1. BeZnSeTe [P3m1]: RPBE cell volume per atom 24.1 Å³/atom
2. RuCoNiSi6 [P3m1]: DFT (LDA) lattice parameter a 3.795 Å, c-axis lattice parameter 9.459 Å, density 5.449 g/cc, average nearest-neighbor distance 2.298 Å